DFT results

alpha-quartz silicon(IV) oxide, Fe interstitial defect (Fe_{i}), net spin 3 μB at charge -1 and 2 μB at charge -2, in a metastable form at charge -2 by HSE06 (remark: such values missed their lab check) => E(q = -1, R_eq of q = -2) − E(q = -1, R_eq of q = -1) 1.30 eV
amorphous InGaZnO4 (cooled at 3 K/ps), O atom (bonded to 1 In and 3 Zn; 2.89 Å from the defect) at an O vacancy holding one H (charge -1; as H on metal; the missing O was bonded to 1 Ga and 3 Zn; nearest metals Zn at 2.0 Å, Ga at 2.0 Å, In at 2.1 Å, Zn at 2.8 Å and Ga at 2.9 Å) by LAK on r2SCAN geometries (remark: such values missed their lab check; a learned potential made the glass; metals trap two of the electrons, and in HSE06 such forms are almost never as stable as charge +1) => ¹⁷O quadrupolar coupling constant C_Q 1.22 MHz
m-zirconium(IV) oxide, F substituting for O next to an O monovacancy (F_{O}–V_{O}), charge +1, on the O site with 4 Zr at 2.15 to 2.27 Å and the O site with 3 Zr at 2.05 to 2.16 Å by r2SCAN (remark: such values missed their lab check) => initial-state ΔBE(O 1s) vs. defect-free crystal (single atom at r = 3.5 Å from defect center) 0.21 eV, initial-state ΔBE(O 1s) vs. defect-free crystal (single atom at r = 3.6 Å from defect center) 0.36 eV, initial-state O 1s core-level binding-energy shift relative to the perfect crystal (single atom 3.9 Å from the defect center, lower value of the 2 inequivalent sites at that distance) 0.21 eV, initial-state chemical shift of the oxygen 1s binding energy, referenced to the perfect lattice, for the atom with the higher value of 2 distinct kinds lying 3.9 Å from the centre of the defect 0.30 eV, initial-state ΔBE(O 1s) vs. defect-free crystal (single atom at r = 4.6 Å from defect center) 0.37 eV
gaseous InCl2(NHtBu), name: (tert-butylamido)dichloroindium by PBE0-D3(BJ)//ωB97X-D3(BJ) (remark: not checked against measurements; the ion is at best metastable) => ionization energy (adiabatic) 8.18 eV
zero-bias junction of w-Al0.67Sc0.33N(0001) with V-terminated VN(111) on both sides, 8 cation planes thick, ordered alloy with zigzag chains of the rarer cation, rock-salt VN strained to fit the film, abrupt single-domain model, at the interface that the polarization points toward by r2SCAN+rVV10 (remark: not checked against measurements; an electrode reconstructed) => interplanar distance from the film's interfacial cation layer to the nearest electrode plane 2.48 Å, first-layer buckling of the electrode 0.48 Å, net Bader charge on the half of the electrode adjacent to the interface -0.43 e/nm², average atoms-in-molecules (AIM) charge q(N) of the film's outermost nitrogen -2.24 e, maximum protrusion of film nitrogen beyond the film's outermost cations -0.37 Å
Si(100)-(2×1), with one H on each dimer atom, F atom (in F2S; bonded to S; one of 2 alike) of reacted SF4 (split into F2S (on Si) and 2 × F (on Si)), coverage 0.85 per nm² by r2SCAN ΔSCF on r2SCAN+rVV10 geometries (remark: its lab check passed, but had no case like this; other products may be lower) => fluorine 1s ionisation energy referred to the adsorbate-free surface's vacuum level after calibration against a single measured line 689.28 eV
a-In–Ga–Zn–O with cation ratio In:Ga:Zn = 1:2:1, In atom (with a share of the trapped electrons; neighbours O at 2.11, 2.13, 2.31 and 2.50 Å; nearest metal In at 2.92 Å; 2.64 Å from the defect) at interstitial H (charge -1; as a hydroxyl; nearest metals In at 2.5 Å, In at 2.6 Å, In at 2.6 Å, Ga at 2.9 Å and In at 3.0 Å) by r2SCAN (remark: not checked against measurements; a learned potential made the glass; it may ionize in a larger cell; metals trap two of the electrons, and in HSE06 such forms are almost never as stable as charge +1; includes a lasting rearrangement of the glass; without the cell's charged background, about 0.2 eV higher per unit of positive charge; with the core hole its sign may differ) => initial-state chemical shift of the In 1s binding energy from its mean in the defect-free film 0.27 eV, initial-state contribution to the In 1s binding energy shift, referenced to the same atom with no defect present 0.24 eV
gas-phase electron-impact dissociative ionization e + IrCl(NH2) → IrCl⁺ + NH2 + 2e by B2GP-PLYP-D3(BJ)//ωB97X-D3(BJ) (remark: not checked against measurements; a ground state's spin is unsure; spin-contaminated) => minimum energy thermochemically required for the reaction at 0 K 12.51 eV
Ru adatom on free-standing 1H-MoS2 monolayer with a θ = 21.8° 5-7 tilt GB featuring S-S bonds by rev-vdW-DF2 on r2SCAN+rVV10 geometries (remark: not checked against measurements; assumes that the spin changes freely; leaving the opening costs more) => penetration barrier through the sheet from the most stable site 1.40 eV
the reaction CH2CHCH2* → CH2CHCH* + H* on Si-terminated PtSi(011) (axes b < a < c) by rev-vdW-DF2 (remark: not checked against measurements) => Δ_rE for separately adsorbed species -0.36 eV
cubic gallium monoarsenide, Ti substituting for Ga (Ti_{Ga}), in its lowest form at each charge by HSE06 (remark: a charge isn't stable at this strain) => charge transition level ε(0/-1) relative to the VBM at +2% biaxial strain in the (001) plane, most favorable defect orientation 1.018 eV
Si-Si bond cleavage in SiH2(OH)-SiH3 (a cluster model of silicon) by F⁻ in aqueous solution, 3 further explicit waters, etchant at 1 mol/L, associative path by PBE0-D3(BJ)/SMD//B3LYP-D4 (remark: this method missed its lab check; the change with temperature is unreliable) => log10 of the pseudo-first-order Eyring rate constant per bond in s⁻¹ at 80 °C and 1 mol/L etchant 3.6
gaseous MoFCl3⁻, quartet, anion of: trichlorofluoromolybdenum by ωB97M-V//ωB97X-D3(BJ) (remark: the doublet is spin-contaminated, so the true gap may differ much) => ΔE_elec (doublet − quartet) 0.45 eV
gaseous TiCpCl, name: chloro(cyclopentadienyl)titanium by B2GP-PLYP-D3(BJ)//ωB97X-D3(BJ) (remark: not checked against measurements) => ionisation energy (vertical) 6.80 eV, ionization energy (adiabatic) 6.72 eV, vertical electron affinity (VEA) 0.46 eV
the gas-phase dissociation AlCl3(thf)⁺ → AlCl3 + THF⁺, thf: tetrahydrofuran by ωB97M-V//ωB97X-D3(BJ) (remark: not checked against measurements) => 0 K dissociation energy 0.89 eV
gaseous TaMe⁺, quartet, cation of: methyltantalum by ωB97X-D3(BJ) => R_Ta–C 2.055 Å
gaseous CH2FO, name: fluoromethoxy radical by binary-encounter-Bethe (BEB) theory on Hartree-Fock orbitals with an ωB97M-V threshold => peak value of the total electron ionisation cross-section Q_ion 4.45 Å²
the reaction MoOCl4* + Si* → MoOCl3* + SiCl* on Mo(110) precovered with 10.7 Si per nm², 1.12 nm² cell by rev-vdW-DF2 (remark: this method missed its lab check on clean surfaces' barriers; the surface itself rearranges; an adsorbed state may be short-lived; it may split as it lands; a ligand has nearly left the adsorbed molecule; only an estimate, as no saddle converged) => reaction barrier referenced to the separately adsorbed reactants 0.88 eV
gas-phase reaction [VI4]2 → 2 VI4 by r2SCAN-D4//PBE0-D3(BJ) (remark: not checked against measurements; a ground state's spin is unsure; the dimer is a loose pair) => enthalpy change of dissociation at 298 K 15.0 kJ/mol
hydroxylated m-HfO2(-111) with 2.3 terminal and 2.3 bridging OH groups per nm², band of the skeletal bend at Si bonded to two C, N and O (mixed with the Hf-O stretch of O bonded to Hf and Si; the higher in wavenumber of 2 such; one mode per cell) at the reacting site after the step O-H* + SiMe2(NMe2)2 → O-SiMe2(NMe2)* + HNMe2, 1.3 nm² cell by r2SCAN+rVV10 (remark: such values missed their lab check in r2SCAN+rVV10; the product may have lower forms; less sure, as it couples to atoms that were held) => harmonic wavenumber 490 cm-1, harmonic wavenumber with deuterium substituted for hydrogen 462 cm-1
gaseous Si(SiH3)2⁻, doublet, anion of: bis(silyl)silicon by ωB97X-D3(BJ) => zero-point energy correction 1.332 eV
InSb (space group F-43m), Te on Sb's site at the intrinsic stacking fault on (111), charge +1, relative to its site in the bulk on the polar fault's lower-energy side by PBEsol on rescaled r2SCAN geometries (VASP) (remark: not checked against measurements; uncertain by about 0.005 eV from the potential step across the fault) => site energy at 0.5 Å from the fault center toward the anion face (hexagonal stacking) -0.023 eV, segregation energy in a hexagonally stacked layer 3.3 Å from the fault centre towards the cation face -0.011 eV
the gas-phase dissociative ionization e⁻ + SnH2(C2H4) → SnH2⁺ (as loosely held pieces) + C2H4 + 2 e⁻ by CCSD(T)//ωB97X-D3(BJ) (remark: not checked against measurements) => minimum energy thermochemically required for the reaction at 0 K 8.25 eV
gaseous MoCpCl(CO), name: carbonylchloro(cyclopentadienyl)molybdenum by ωB97X-D3(BJ) => net atomic charge of molybdenum in the Hirshfeld scheme 0.41 e, net Hirshfeld charge on the C₅H₅ ligand 0.00 e, net atomic charge of chlorine in the Hirshfeld scheme -0.30 e, Hirshfeld charge on the CO ligand -0.11 e, integrated spin density on the Mo atom (Hirshfeld partitioning) 1.54, Hirshfeld α − β electron population of the cyclopentadienyl ligand 0.17